Simulation summary

PdNi$_{3}$Ge$_{2}$Si$_{2}$ (space group Pm, #6), +2.4% biaxial strain parallel to (100), zero out-of-plane strain by r²SCAN => calculated band-gap energy 0.00 eV
Ga2SeS (space group P-6m2) by GW (G₀W₀@PBEsol) => calculated minimum direct band gap 2.039 eV
MgCoO$_{2}$ (space group P3m1, #156) by rigid-ion Morse (force field) (remark: not the ground state) => bulk modulus B$_{0}$ 117 GPa
Mn$_{3}$Co$_{3}$Sn$_{2}$ (space group P$\bar{4}$m2, #115), (001)-plane biaxial strain: -1.6% by MACE-MPA-0 (machine-learned potential) => average volume per atom 13.8 Å³ per atom
dicesium chromium tetrachloride (space group I4/mmm, #139), (001)-plane biaxial strain: +2% by GGA-PBEsol => out-of-plane strain normal to (001) -1.081 %
Cd7S4Se3 (space group R3m) by Stillinger-Weber (force field) (remark: without LO-TO splitting) => highest optical phonon frequency at Γ 370 cm^-1
Hf$_{2}$SnGeO$_{8}$ (space group Cmmm, #65), (001)-plane biaxial strain: -0.5% by GGA-PBE => conduction-band effective mass 0.33 m_0
LiZr$_{2}$S$_{4}$ (space group C2/m, #12) by PET-OMat-S (machine-learned potential) => G$_{H}$ 27.29 GPa, polycrystalline Young's modulus (Hill) 67.62 GPa, ν$_{H}$ 0.239, aggregate compressional wave velocity V$_{P}$ 4.664 km s⁻¹, S-wave velocity of the polycrystalline material 2.732 km s⁻¹, Debye temperature Θ$_{D}$ from the average sound velocity 328.9 K
Ca$_{4}$SbAs (space group I4mm, #107) by PBE+D3 => calculated band-gap energy 0.00 eV
Ta3Nb2C5 (space group R-3m), +1% biaxial strain in the (0001) plane by PET-MAD-S 1.6 (machine-learned potential) => average volume per atom 11.3 Å³ per atom
TaSnS$_{4}$ (space group P2/m, #10) by PBE+D3(BJ) => average volume per atom 21.4 Å³ per atom
A15 triniobium aluminide (space group Pm$\bar{3}$n, #223) by GGA-PBEsol => theoretical density 7.471 g cm⁻³, mean nearest-neighbour distance 2.646 Å, length of lattice vector a 5.141 Å, mean bond length between the Al site and its 12 nearest neighbours 2.874 Å; vs lab value: density 7.272 g/cm³ (X-ray), a = 5.187 Å (Cr3Si type)
TiZr$_{2}$SiO$_{8}$ (space group Cmm2, #35) by PBE+U => hole effective mass (harmonic mean over directions) 2.427 m_0
ZrMoS$_{5}$ (space group I4mm, #107), P = 4 GPa by GGA-PBEsol => average volume per atom 22.7 Å³ per atom
Zr5C2N3 (space group R-3m), -2.25% biaxial strain in the (0001) plane by GGA-PBE => length of lattice vector a 3.213 Å, c-axis lattice parameter 40.77 Å, theoretical density 7.139 g cm⁻³, mean nearest-neighbour distance 2.286 Å, shortest N–neighbor distance in the first coordination shell 2.272 Å, distance from nitrogen to the furthest atom in its first coordination sphere 2.328 Å
CoNiPAs (space group Pmm2, #25) by WC (remark: doubtful: it includes the strain energy of another functional's geometry) => formation energy from the elements -0.40 eV atom⁻¹